- Mo₄Nb₅ [P3̄m1]: HSE06 density of states within about 0.2 eV of the Fermi level 0.564 states/eV per atom
- La₂Mg₃Zn₃ [R3m], (112̄0) surface plane, 10.0 Å film: SG4 density of states within about 0.2 eV of the Fermi level 0.609 states/eV per atom
- AlIn₂N₂P [Imm2], (0 1 0) surface plane, 10.0 Å film: mBEEF density of states within about 0.2 eV of the Fermi level 0.101 states/eV per atom
- AgPt, (110) slab, about 8 Å thick ({100} on the underlying cubic axes): PBEsol density of states within about 0.2 eV of the Fermi level 0.746 states/eV per atom
- AuAg4In [Cmmm], (100) surface, 8.2 Å film: HSE12 (remark: doubtful) density of states within about 0.2 eV of the Fermi level 0.249 states/eV per atom
- CaPt₃Si [I4mm], (1 0 0) surface plane, 8.0 Å film: HSE06 (remark: doubtful) density of states within about 0.2 eV of the Fermi level 0.323 states/eV per atom
- AuIn₂Ni [P3̄m1], (101̄0) surface plane, 7.2 Å film: r2SCAN (remark: doubtful) density of states within about 0.2 eV of the Fermi level 0.464 states/eV per atom
- Cr₄FeNb₅ [P4/mmm], (1 1 0) surface plane, 8.6 Å film: HSE06 density of states within about 0.2 eV of the Fermi level 0.602 states/eV per atom, spin polarisation near the Fermi level -27.96 %, largest spin moment on one atom 3.376 μB